- rhombohedral gold bismuth sulfide AuBiS2 (R-3m, no. 166), -1.5% biaxial strain in the (0001) plane: r²SCAN lowest q = 0 optical phonon frequency ν_opt (minus sign if imaginary) 40.79 1/cm, direction-averaged optical dielectric constant 8.853, static refractive index n(0) averaged over directions 2.975